Simulation summary

- intermetallic GdPaPt2 (Amm2, no. 38), species: O2 Sn: r²SCAN energy release (−ΔE) on reactive uptake of O2 11.05 eV per molecule, first-step O2 uptake by mass 2.5 %, energy given off on taking up solid Sn 0.79 eV per Sn atom, first-step mass gain due to Sn uptake 22.9 %
- PbCN2 (lead carbodiimide) (R3, no. 146): r2SCAN+rVV10 (remark: the crystal is unstable) energy release (−ΔE) on reactive uptake of O2 5.39 eV per molecule